Computed values

Crystal & Case & Theory & Remark & Relaxation volume (charge +1, Fermi level at the valence band top) [Å³] & Relaxation volume (charge +1, Fermi level at the conduction band bottom) [Å³] & Slope of the formation energy with tensile biaxial strain in the (001) plane (charge +1, Fermi level at the valence band top) [meV/%] & Slope of the formation energy with tensile strain under uniaxial stress along [100] (charge +1, Fermi level at the valence band top) [meV/%] \\
\hline
4H-SiC & Ti$_{\mathrm{i}}$ center, in its lowest form at each charge & DFT (r2SCAN) & not checked against measurements & 12.8 & 13.1 & -456 & -182 \\